Computed values

HSE06 on r²SCAN geometries run on amorphous In-Ga-Zn oxide (In:Ga:Zn = 4:1:1), O atom (bonded to 2 In and 2 Zn at 2.05 to 2.15 Å), defect-free, quenched sample 2 (remark: such values missed their lab check; a learned potential made the glass) finished: nuclear quadrupole coupling constant C_Q of ¹⁷O = -1.42 MHz
LAK on r²SCAN geometries run on underdense amorphous InGaZnO4 of density 5.53 g/cm³, O atom (bonded to 2 In and 2 Zn; 3.37 Å from the defect) at an O vacancy (charge +2; the missing O was bonded to 3 In and 1 Ga; nearest metals In at 1.7 Å, Ga at 2.5 Å, In at 2.5 Å, In at 2.6 Å and Zn at 3.0 Å) (remark: such values missed their lab check; a learned potential made the glass; includes a lasting rearrangement of the glass; the sign means little, as η is near 1) finished: nuclear quadrupole coupling constant C_Q of ¹⁷O = 2.22 MHz
r²SCAN run on In-Ga-Zn oxide (amorphous, 1:3:2 metal atomic ratio), O atom (bonded to 2 Ga and 1 Zn; 2.91 Å from the defect) at an O vacancy holding one H (charge +1; as H on metal; the missing O was bonded to 1 In, 1 Ga and 2 Zn; nearest metals Ga at 1.8 Å, Zn at 1.9 Å, In at 2.4 Å, Zn at 2.6 Å and Ga at 3.6 Å) (remark: such values missed their lab check; a learned potential made the glass) finished: nuclear quadrupole coupling constant C_Q of ¹⁷O = 4.73 MHz, η (EFG) = 0.76
LAK on r²SCAN geometries run on amorphous In-Ga oxide (In:Ga = 1:5), O atom (bonded to 3 Ga; 2.72 Å from the defect) at an O vacancy (charge +2; the missing O was bonded to 4 Ga; nearest metals Ga at 2.2 Å, Ga at 2.2 Å, Ga at 2.5 Å, Ga at 2.7 Å and Ga at 3.5 Å) (remark: such values missed their lab check; a learned potential made the glass) finished: nuclear quadrupole coupling constant C_Q of ¹⁷O = 5.49 MHz
r²SCAN run on In-Ga-Zn oxide (amorphous, 4:2:3 metal atomic ratio), O atom (bonded to 2 In and 1 Ga at 1.86 to 2.13 Å), quenched sample no. 5, free of defects (remark: such values missed their lab check; a learned potential made the glass) finished: nuclear quadrupole coupling constant C_Q of ¹⁷O = 4.91 MHz, η (EFG) = 0.25
HSE06 on r²SCAN geometries run on In-Ga-Zn oxide (amorphous, 2:1:2 metal atomic ratio), O atom (bonded to 1 In, 1 Ga and 2 Zn; 3.63 Å from the defect) at an O vacancy (charge +2; the missing O was bonded to 1 Ga and 3 Zn; nearest metals Ga at 1.8 Å, Zn at 2.0 Å, Zn at 2.2 Å, Zn at 2.7 Å and In at 3.6 Å) (remark: such values missed their lab check; a learned potential made the glass) finished: nuclear quadrupole coupling constant C_Q of ¹⁷O = 3.20 MHz
LAK on r²SCAN geometries run on In-Ga-Zn oxide (amorphous, 2:3:1 metal atomic ratio), O atom (bonded to 3 In and 1 Ga at 2.00 to 2.26 Å), quenched sample no. 1, free of defects (remark: such values missed their lab check; a learned potential made the glass) finished: nuclear quadrupole coupling constant C_Q of ¹⁷O = -3.71 MHz
r²SCAN run on amorphous In-Ga-Zn oxide (In:Ga:Zn = 1:4:1), O atom (bonded to 2 In and 1 Ga; 2.69 Å from the defect) at an O vacancy (charge 0; the missing O was bonded to 1 In and 2 Ga; nearest metals Ga at 1.3 Å, Ga at 1.6 Å, In at 2.2 Å, In at 3.4 Å and Ga at 3.4 Å) (remark: such values missed their lab check; a learned potential made the glass) finished: nuclear quadrupole coupling constant C_Q of ¹⁷O = 5.21 MHz, η (EFG) = 0.38
r²SCAN run on a-InZnO (In:Zn = 1:2), O atom (bonded to 1 In and 3 Zn; 2.73 Å from the defect) at interstitial H (charge -1; as H on metal; nearest metals Zn at 1.6 Å, In at 2.3 Å, In at 2.5 Å, Zn at 2.8 Å and In at 3.1 Å) (remark: such values missed their lab check; a learned potential made the glass; the structure isn't a minimum in HSE06; usually not the lowest form at this charge; includes a lasting rearrangement of the glass; the sign means little, as η is near 1) finished: nuclear quadrupole coupling constant C_Q of ¹⁷O = 1.93 MHz, η (EFG) = 0.93
HSE06 on r²SCAN geometries run on a-InGaO (In:Ga = 2:1), O atom (bonded to 2 In and 1 Ga at 1.85 to 2.15 Å) (the lower in coupling of 2 such), quenched sample no. 2, free of defects (remark: such values missed their lab check; a learned potential made the glass) finished: nuclear quadrupole coupling constant C_Q of ¹⁷O = 4.55 MHz
LAK on r²SCAN geometries run on amorphous In-Ga-Zn oxide (In:Ga:Zn = 1:2:1), O atom (bonded to 3 In and 1 Ga; 3.36 Å from the defect) at interstitial H (charge -1; as a hydroxyl; nearest metals Ga at 2.3 Å, In at 2.4 Å, Ga at 2.6 Å, Zn at 2.6 Å and In at 2.6 Å) (remark: such values missed their lab check; a learned potential made the glass; metals trap two of the electrons, and in HSE06 such forms are almost never as stable as charge +1; includes a lasting rearrangement of the glass) finished: nuclear quadrupole coupling constant C_Q of ¹⁷O = -2.60 MHz
LAK on r²SCAN geometries run on amorphous In-Ga-Zn oxide (In:Ga:Zn = 2:1:1), O atom (bonded to 3 In; 3.86 Å from the defect) at interstitial H (charge +1; as a hydroxyl; nearest metals In at 2.7 Å, In at 2.7 Å, In at 2.8 Å, In at 3.2 Å and Ga at 3.4 Å) (remark: such values missed their lab check; a learned potential made the glass) finished: nuclear quadrupole coupling constant C_Q of ¹⁷O = 3.80 MHz
r²SCAN run on In-Ga-Zn oxide (amorphous, 1:3:6 metal atomic ratio), O atom (bonded to 2 In and 2 Zn; 4.00 Å from the defect) at an O vacancy (charge +2; the missing O was bonded to 1 Ga and 3 Zn; nearest metals Zn at 2.2 Å, Ga at 2.5 Å, Zn at 2.6 Å, Zn at 2.7 Å and Zn at 3.4 Å) (remark: such values missed their lab check; a learned potential made the glass) finished: nuclear quadrupole coupling constant C_Q of ¹⁷O = -2.27 MHz, η (EFG) = 0.78
r²SCAN run on amorphous Ga2O3 (a-Ga2O3), O atom (bonded to 3 Ga at 1.83 to 1.92 Å), quenched sample no. 1, free of defects (remark: such values missed their lab check; a learned potential made the glass) finished: nuclear quadrupole coupling constant C_Q of ¹⁷O = 5.48 MHz, η (EFG) = 0.45
r²SCAN run on a-InZnO (In:Zn = 1:5), O atom (bonded to 2 In and 2 Zn at 2.02 to 2.26 Å), quenched sample no. 2, free of defects (remark: such values missed their lab check; a learned potential made the glass) finished: nuclear quadrupole coupling constant C_Q of ¹⁷O = 3.20 MHz, η (EFG) = 0.73
HSE06 on r²SCAN geometries run on In-Ga-Zn oxide (amorphous, 10:1:1 metal atomic ratio), O atom (bonded to 3 In at 2.10 to 2.19 Å), quenched sample no. 2, free of defects (remark: such values missed their lab check; a learned potential made the glass) finished: nuclear quadrupole coupling constant C_Q of ¹⁷O = 4.33 MHz
LAK on r²SCAN geometries run on a-InGaO (In:Ga = 1:2), O atom (bonded to 2 In and 1 Ga at 1.89 to 2.15 Å), quenched sample no. 1, free of defects (remark: such values missed their lab check; a learned potential made the glass) finished: nuclear quadrupole coupling constant C_Q of ¹⁷O = 4.50 MHz
HSE06 on r²SCAN geometries run on amorphous In-Ga oxide (In:Ga = 3:1), O atom (bonded to 2 In and 1 Ga; 3.11 Å from the defect) at an O vacancy holding one H (charge -1; as H on metal; the missing O was bonded to 4 In; nearest metals Ga at 1.6 Å, In at 2.2 Å, In at 2.3 Å, In at 2.6 Å and In at 3.7 Å) (remark: such values missed their lab check; a learned potential made the glass; it may ionize in a larger cell; metals trap two of the electrons, and in HSE06 such forms are almost never as stable as charge +1) finished: nuclear quadrupole coupling constant C_Q of ¹⁷O = 5.53 MHz
r²SCAN with semicore states run on amorphous In-Ga-Zn oxide (In:Ga:Zn = 1:1:4), O atom (bonded to 1 Ga and 2 Zn at 1.85 to 1.98 Å), defect-free, quenched sample 3 (remark: such values missed their lab check; a learned potential made the glass; the sign means little, as η is near 1) finished: nuclear quadrupole coupling constant C_Q of ¹⁷O = 3.52 MHz